DFT (PBEsol) gives a (010) slab of MgSc$_2$GeO$_6$ [P2$_1$/c] (8.0 Å film) an electron affinity (EA) of 3.31 eV.